Calculated properties

formula, space group, case, theory, volume per atom [A^3/atom]
molybdenum antimonide (MoSb₂), No. 58, -, DFT (PBEsol), 23
In₇P₄Sb₃, No. 160, -, MACE-MPA-0 (machine-learned potential), 30
hafnium vanadium nitride (Hf₂V₃N₅), No. 187, -, SevenNet-l3i5 (machine-learned potential), 10
Gd₂B₃C₂, No. 65, -0.75% [001] uniaxial strain, DFT (PBEsol), 12
lithium niobium sulfide (Li₇Nb₁₂S₂₄), No. 2, -, SG4, 17
magnesium cadmium zinc telluride (MgCd₃Zn₂Te₆), No. 8, -, DFT (PBEsol), 32
nickel silicide (Ni₁₁Si₅), No. 221, -, HSE06 hybrid DFT, 11
sodium zinc phosphide (Na₄ZnP₂), No. 166, -, HSE06 hybrid DFT, 25